Calculated properties

[r²SCAN] orthorhombic silicon(IV) sulfide, Ir_Si defect, site fraction 1/16 (remark: doubtful: it includes the strain energy of another functional's geometry): ΔE_sub = 3.34 eV
[r²SCAN] AlNb4C2As in P-6m2, Al_As× defect, pure-element reservoirs, 32-atom supercell: ΔEf = 1.21 eV
[HSE06] Al3Ga5As4Sb4 in Cm: calculated widest gap in the density of states around EF = 0.763 eV, calculated E_LUMO − E_HOMO = 0.763 eV
[HISS] intermetallic AgAl in P4/mmm, (110) facet, 10.1 Å thick film: calculated band-gap energy = 0.00 eV
[HSEsol] Rb2CaCl2I2 in I4/mmm, (100) surface, 13.3 Å film: IP = 6.13 eV
[optB86b-vdW] SnSb₂Te₄ in No. 166, Re-for-Sn substitution, 1 in 4 (remark: doubtful: it includes the strain energy of another functional's geometry): ΔE_sub = 3.21 eV
[PET-OMat-S (machine-learned potential)] intermetallic BaAu2InBi in I-4m2: C44 = 17.59 GPa, Hill-averaged Poisson ratio = 0.356, longitudinal acoustic velocity (polycrystalline average) = 2.791 km/s, transverse wave speed cT in a polycrystalline solid = 1.321 km/s, Debye temperature (elastic) = 144.4 K
[r2SCAN+SOC] KCrO2 in C2/m, Pt substituting for Cr, 1 in 8 (remark: doubtful: the run may have ended in a false, metastable or unconverged electronic or spin state): total spin magnetic moment of the cell = 2.035 Bohr magnetons